DFT results

Crystal	Space group	System	Method	Remark	Result
AlFe2B2	Cmmm, #65	(001) surface, terminated by half a plane of Fe, with AlB2 beneath	DFT (r2SCAN)	-	γ_surf 3.03 J/m2
Sr15Ba	P4/mmm, #123	(100) surface, terminated by 8 Sr, with BaSr7 beneath and, on the other side, BaSr7-terminated, with 8 Sr beneath	DFT (r2SCAN)	-	average surface formation energy 0.36 J/m2; half the trace of the mean surface stress tensor (tensile positive) 0.2 N/m
Ta2Pt3Se8	Pbam	Ta on Pt's site, site 2a at 0 0 0	r2SCAN with HSE06 band edges	-	zero-phonon line for electron capture in charge state +2 0.61 eV; reorganization energy for electron capture by the q = +2 defect 0.07 eV; emission peak energy for radiative electron capture in charge state +2 0.54 eV; FWHM at 300 K of the luminescence from electron capture by a centre of charge +2 0.14 eV
TlBaVO4	Pnma	(101) surface, ending in 2 O over Tl	DFT (r2SCAN)	-	γ_surf 0.35 J/m2
CrBeNd3S7	P63, #173	(10-10) surface, Nd-terminated, with S, S and BeS beneath, from the bulk band edges	DFT (r2SCAN)	4f levels left out	E_vac − E_CBM 1.28 eV
Ga2Ca3Si3O12 garnet	-	(110) surface, terminated by half a plane of O, with Ga2O2 beneath, from the bulk band edges	DFT (r2SCAN)	-	ionization potential (IP) 8.07 eV
Na2TeI6	R-3, #148	-	r2SCAN+rVV10	-	average volume per atom 38.2 Å³ per atom
Cd4ZnTe5	R3m	interstitial Te	hybrid DFT (HSE06)	-	(+1/0) charge transition level above the VBM 0.42 eV; (+1/0) charge transition level below the CBM 1.15 eV
calcium carbodiimide	R-3m, #166	interstitial Cu atom, growth conditions most conducive to defect formation	r2SCAN with HSE06 band edges	further charges may be stable	formation energy for EF in the middle of the band gap 2.93 eV
lithium orthophosphate	Pnma, #62	(100) surface, Li2O2-terminated, with PO beneath, from the bulk band edges	hybrid DFT (HSE06)	-	E_vac − E_CBM -0.47 eV
Sm2Li2Ge3	Cmcm, #63	(010) surface, terminated by half a plane of Sm, with 2 Li beneath and, on the other side, terminated by half a plane of Sm, with 2 Ge beneath	DFT (r2SCAN)	-	average surface formation energy 1.13 J/m2; half the trace of the mean surface stress tensor (tensile positive) 0.8 N/m
skutterudite cobalt triphosphide	-	C substituting for P	r2SCAN with HSE06 band edges	-	(0/−1) charge transition level above the VBM 0.01 eV; (0/−1) charge transition level below the CBM 0.18 eV
Ag2MgSnS4	I-4	S vacancy	hybrid DFT (HSE06)	further charges may be stable	(+2/+1) charge transition level above the VBM 0.48 eV; (+2/+1) charge transition level below the CBM 1.44 eV; (+1/0) charge transition level above the VBM 0.50 eV; (+1/0) charge transition level below the CBM 1.43 eV
TlPdH2F8	P-1	-	r2SCAN+rVV10	-	computed bandgap in the monolayer limit 1.43 eV; computed minimum vertical band gap of the free-standing layer 1.43 eV; computed energy gap of an isolated layer including spin–orbit effects 1.41 eV
wurtzite indium monoantimonide	-	(10-10) surface, InSb-terminated, with InSb beneath	r2SCAN+rVV10	-	tensile surface stress τ averaged over in-plane directions 0.4 N/m
Mg0.938V0.062S	Fm-3m	random alloy	DFT (r2SCAN)	-	average Mg–S bond length 2.60 angstrom; average V–S bond length 2.57 angstrom
In2BaAs2	P2/m, #10	-	r2SCAN+rVV10	-	computed band-gap energy 0.47 eV
Na8Ga2O7	P21/c	Na vacancy, site 4e at 0.16 0.5 0.48	r2SCAN with HSE06 band edges	further charges may be stable	FWHM at 300 K of the luminescence from electron capture by a centre of charge 0 0.65 eV
Ba3Lu4O9	R32	(0001) surface, ending in Lu over 3 O	DFT (r2SCAN)	-	unoccupied surface-state position below the conduction band edge 2.49 eV; tensile surface stress τ averaged over in-plane directions -2.2 N/m
MgKP3O9	P-6c2, #188	antisite Mg on the K sublattice	r2SCAN with HSE06 band edges	-	(+1/0) charge transition level above the VBM 5.74 eV; (+1/0) charge transition level below the CBM 1.28 eV; (0/−1) charge transition level above the VBM 6.34 eV; (0/−1) charge transition level below the CBM 0.67 eV
orthorhombic zinc germanium dinitride	Pna21, #33	(110) surface, ZnN-terminated, with Zn beneath, from the bulk band edges	hybrid DFT (HSE06)	-	E_vac − E_CBM 3.86 eV
VCa2O4Cl	Pbcm, #57	N substituting for O, 8e Wyckoff site, (x, y, z) = (0.46, 0.23, 0.62)	r2SCAN with HSE06 band edges	-	(0/−1) charge transition level above the VBM 1.88 eV; (0/−1) charge transition level below the CBM 3.05 eV
SnGaBaH	P3m1, #156	antisite Ga on the Sn sublattice, in equilibrium with the competing phases the host would decompose into	r2SCAN with HSE06 band edges	-	formation energy for EF in the middle of the band gap 0.41 eV
indium orthovanadate-V	-	interstitial In	r2SCAN with HSE06 band edges	further charges may be stable	ZPL (h⁺ capture at q = +2) 2.08 eV; Franck-Condon shift dFC for capture of a hole by a center of charge +2 0.45 eV; mean phonon energy ħω for hole capture at q = +2 73 meV; lower bound on the HR factor for hole capture at charge +2 6.1; ΔEb (classical, nonradiative hole capture, q = +2) 1.49 eV; luminescence peak if a centre of charge +2 captures a hole radiatively 1.63 eV
RbSbO2	C2/c, #15	(11-1) surface, O-terminated, with Sb beneath, from the bulk band edges	hybrid DFT (HSE06)	-	E_vac − E_CBM 2.30 eV
wurtzite GaN	P63mc	Mn on Ga's site	hybrid DFT (HSE06)	-	emission bandwidth at 300 K for hole capture by a center of charge -1 0.49 eV
Ag2La2O2TeSe	P4mm, #99	Zr substituting for La, Wyckoff site 1b, x = 0.5, y = 0.5, z = 0.6	r2SCAN with HSE06 band edges	-	emission bandwidth at 300 K for hole capture by a center of charge 0 0.35 eV
Ir2Y5	C2/c, #15	(110) surface, Y-terminated, with Ir beneath	DFT (r2SCAN)	-	change in distance of the outermost Y atoms from the slab midplane on relaxation -0.32 angstrom
beta-gallium sesquioxide	-	Si substituting for Ga neighboring Zn substituting for Ga	DFT (r2SCAN)	-	complex binding energy ((Si_{Ga}-Zn_{Ga})^{+1} formed from Si_{Ga}^{+1} + Zn_{Ga}^{0}, positive if bound) 0.25 eV; complex binding energy ((Si_{Ga}-Zn_{Ga})^{0} formed from Si_{Ga}^{+1} + Zn_{Ga}^{-1}, positive if bound) 0.56 eV
HfMgF6	Fm-3m, #225	(100) surface, terminated by half a plane of F, with MgHfF4 beneath, from the bulk band edges	DFT (r2SCAN)	-	E_vac − E_CBM 2.43 eV
AgCd2GaS4	Pmn21	neutral Cd vacancy, Cd-rich	DFT (r2SCAN)	-	formation energy of the unrelaxed defect 4.24 eV
AgLa3SiS7	P63, #173	(10-10) surface, terminated by half a plane of Ag, with S beneath	DFT (r2SCAN)	-	change in distance of the outermost Ag atoms from the slab midplane on relaxation -0.15 angstrom